DFT results

r2SCAN with spin–orbit coupling run on ScNbO4 (Pnc2), holes (remark: The holes are so heavy that they may hop rather than move in bands, which the calculation assumes) finished: Seebeck coefficient at 900 K (doping 1e+18 per cm³) = 879 μV/K, Seebeck coefficient at 900 K (doping 1e+19 per cm³) = 680 μV/K, Seebeck coefficient at 900 K (doping 1e+20 per cm³) = 482 μV/K, Seebeck coefficient at 900 K (doping 1e+21 per cm³) = 285 μV/K